HSE run on Co5Ga6Ni (Cmmm) (remark: doubtful: it includes the strain energy of another functional's geometry) finished: ΔH_f = -0.23 eV/atom